Calculated properties

Crystal, System, Theory, Remark, Result
dissociation of adsorbed BH into adsorbed B and H on Ir(111), -, rev-vdW-DF2, -, "breaking B-H bond distance at the TS 1.73 Å; absolute value of the transition-state imaginary frequency, frozen slab 448 cm-1; q_Bader(ads) at the TS 0.39 e; ΔE_ZPE‡ for the forward reaction -0.06 eV"
"Si(100)-(2×1), with one Cl on each dimer atom", "etch step (*Si)2(*SiCl)SiCl → the surface without it + SiCl2(g) (SiCl2 leaving, with its neighbour's Cl; biaxially strained by -2%), 1.14 nm² cell", HSE06-D3(BJ)//r2SCAN+rVV10, r2SCAN+rVV10 missed its lab check on barriers; for the first to leave a perfect terrace; the product is barely a minimum, backward barrier from the surface-bound products -0.01 eV
RuO(PhEt) adsorbed on Ru(0001), PhEt: ethylbenzene, rev-vdW-DF2, this method missed its lab check, "ΔE_form (ref. Ru(s), CH4(g), H2O(g), H2(g)) 6.54 eV"
gaseous chlorodimethylgallium (GaMe2Cl), "Ga atom (bonded to 2 C and Cl), isolated molecule", r2SCAN ΔSCF on r2SCAN+rVV10 geometries, "its lab check passed, but lacked some of these elements; its calibration, in a metal, may not carry over", Ga 2p3/2 XPS binding energy on the vacuum scale with single-line experimental calibration 1124.21 eV